Computed values

r2SCAN meta-GGA run on Mn₃Ge (I4/mmm), (100) biaxial strain, ε = +1% (remark: not the ground state) finished: density of electronic states g(E) within roughly 0.2 eV on either side of the Fermi level = 0.647 states/eV per atom, mean Fermi speed = 3.518 10⁵ m/s, spin polarization near the Fermi level = -30.94 %, maximum site-projected spin moment = 3.486 Bohr magnetons, energy relative to the unstrained structure = 37.44 meV per atom, average in-plane stress (σ_xx + σ_yy)/2 (tensile > 0) = -6.026 GPa [lab value: unstrained Mn3Ge (D0_22, I4/mmm): ordered moment 1.7 μB (for Mn, 298 K, composition Mn3.4Ge, site II, alternative solution)]
mBEEF run on InMgNb₄Hf₄ (Cmmm) finished: calculated band gap = 0.00 eV
r2SCAN meta-GGA run on AlAuS₂ (I-42d) finished: minimum optical phonon frequency ω_min at the Γ point (imaginary modes negative) = -50.48 cm^-1
BEEF-vdW run on delta-titanium mononitride finished: density of electronic states g(E) within roughly 0.4 eV on either side of the Fermi level = 0.439 states/eV per atom
DFT-LDA run on AlB3P2Sb2 (Cmm2) finished: formation energy = 0.18 eV/atom
r2SCAN meta-GGA run on InCuSiTe₃Se (P1) finished: formation energy = -0.30 eV/atom
r2SCAN meta-GGA run on α-boron, +0.75% [11-20] uniaxial strain finished: minimum optical phonon frequency ω_min at the Γ point (imaginary modes negative) = 486.6 cm^-1, lattice thermal conductivity (κ_xx + κ_yy + κ_zz)/3 at 300 K = 116.0 W m⁻¹ K⁻¹, 300 K lattice thermal conductivity (LTC) transverse to the c axis = 87.94 W m⁻¹ K⁻¹, lattice contribution to the c-axis thermal conductivity at 300 K = 172.1 W m⁻¹ K⁻¹, isotopically pure lattice thermal conductivity κ_pure at 300 K, averaged over x, y and z = 135.2 W m⁻¹ K⁻¹ [lab value: unstrained B (phase not stated): thermal conductivity 27 W/(m K) (near room temperature); unstrained B (β, R-3m): thermal conductivity 0.27 W/(cm K), or 27 W/(m K) (single crystal, 290 K, averaged over crystal directions); unstrained B (β-B, R-3m): thermal conductivity 27 W/(m K)]
DD-RSH-CAM run on cadmium sulphide (R3m) finished: calculated band gap = 2.66 eV [lab value: CdS (phase not stated): band gap 2.42 eV (direct, bulk)]
PET-OMAD-S (machine-learned potential) run on AgKTe (P4/nmm) finished: formation energy = -0.59 eV/atom
DFT (PBEsol) run on Nb₂ZrYGe₂ (P4mm) finished: electrical resistivity at 300 K = 34.3 μΩ cm
SCAN run on Mg5SeTe4 (I-4m2), -3% biaxial strain in the (001) plane finished: energy relative to the unstrained structure = 7.683 meV per atom, average in-plane stress (σ_xx + σ_yy)/2 (tensile > 0) = -1.320 GPa
r2SCAN meta-GGA run on CsCuSe (Cmcm) finished: minimum optical phonon frequency ω_min at the Γ point (imaginary modes negative) = 22.38 cm^-1, average ε_∞ = 4.028, directionally averaged long-wavelength refractive index = 2.007